Calculated properties

## rock-salt BaO [Fm-3m], +1% biaxial strain in the (110) plane, other dimensions held
rigid-ion Morse (force field) results
energy relative to the unstrained cell: 1.683 meV/atom
mean in-plane stress, positive in tension: 1.266 GPa